Computed values

Within HSE12s, C15H7Cl2N4O2 in #14 is found to have an electron effective mass of 0.95 m_e.
KCdCl2Br in #123 was studied in TASK, where its electron effective mass equals 0.28 m_e.
ordered Cd0.25Mg0.75S0.625Te0.375 in #156 (+1% isotropic strain within the (0001) plane) was studied in DFT-r2SCAN, where its electron effective mass equals 0.29 m_e.
Within DFT-r2SCAN, Hf2TiSiO8 in P2/m (at 9 GPa) (remark: doubtful) is found to have an electron effective mass of 1.37 m_e.
Within DFT-r2SCAN, GaAl2N3 in #38 (in the InAl2N3 lattice) is found to have an electron effective mass of 0.21 m_e.
Within DFT-HSE06, Ba2HgS3 in Pnma is found to have an electron effective mass of 0.31 m_e.
Within DFT-r2SCAN, Cd5Be2STe6 in #8 is found to have an electron effective mass of 0.14 m_e.
ordered Rb1.5K0.5CuAs in #6 was studied in AM05, where its electron effective mass equals 0.27 m_e.
C3H5NS2 in #2 was studied in DFT-r2SCAN, where its electron effective mass equals 3.41 m_e.
Within r²SCAN+rVV10, CaClI in #12 (remark: doubtful) is found to have an electron effective mass of 0.77 m_e.
PbGe3O8 in C2/m was studied in DFT-r2SCAN, where its electron effective mass equals 0.19 m_e.
C8H10 in P21/c (at 2 GPa) was studied in HSE06+D3, where its electron effective mass equals 1.70 m_e.
Within optB88-vdW, GaBN2 in P-4m2 is found to have an electron effective mass of 0.48 m_e.
Within DFT-PBEsol, InGa6P3As4 in R3m is found to have an electron effective mass of 0.05 m_e.
Within DFT-PBEsol, Cs6OSe2 in #164 (external pressure of 1.5 GPa) is found to have an electron effective mass of 0.34 m_e.
Within DFT-PBEsol, ordered Cd0.6Mg0.4Se0.8Te0.2 in #160 (remark: doubtful: the gap is so narrow that the bands may be inverted) is found to have an electron effective mass of 0.09 m_e.
Within PBEsol+D3, BiNS2F6 in #65 (+1.5% shear, axes [100] and [010]) (remark: doubtful) is found to have an electron effective mass of 1.32 m_e.
Within DFT-r2SCAN, Mg3Hg3Se2Te4 in P3m1 is found to have an electron effective mass of 0.06 m_e.
LuAlH6 in #166 (external pressure of 2 GPa) was studied in DFT-HSE06, where its electron effective mass equals 0.28 m_e.
Within DFT-r2SCAN, HfSi2O6 in #21 (external pressure of 5 GPa) is found to have an electron effective mass of 0.56 m_e.
KSbBr4 in C2/m was studied in r²SCAN+D3(BJ) (remark: doubtful), where its electron effective mass equals 0.69 m_e.
Within rev-vdW-DF2, Ga3Se2S in #156 (-1.5% isotropic strain within the (0001) plane) is found to have an electron effective mass of 0.16 m_e.
Within mBEEF, Cs2SiCl5Br in #107 is found to have an electron effective mass of 0.67 m_e.
Within BEEF-vdW, ordered Li3As0.5Sb0.5 in #187 is found to have an electron effective mass of 0.29 m_e.
Within DFT-HSE06, TlMgSbBr6 in #149 (external pressure of 1 GPa) is found to have an electron effective mass of 0.98 m_e.
A 2D form of stannic sulfide (SnS2) (both in-plane lattice constants changed by +1.2%) was studied in DFT-PBEsol, where its electron effective mass equals 0.37 m_e.
Within DFT-r2SCAN, SrCa2Ga4O9 in #155 (in the SrCa2In4O9 lattice) is found to have an electron effective mass of 0.26 m_e.
Within vdW-DF, K5HF4 in R-3m is found to have an electron effective mass of 0.56 m_e.
NaLiZrF6 in #149 was studied in DFT-PBEsol (remark: doubtful), where its electron effective mass equals 5.71 m_e.
PbZnS2O8 in #147 (in the BaZnS2O8 lattice) was studied in TASK, where its electron effective mass equals 1.03 m_e.
C10H10Fe in #14 (external pressure of 4 GPa) was studied in mBEEF, where its electron effective mass equals 3.00 m_e.
Within mBJ, reidite (ZrSiO4) in I41/a (remark: doubtful) is found to have an electron effective mass of 5.57 m_e.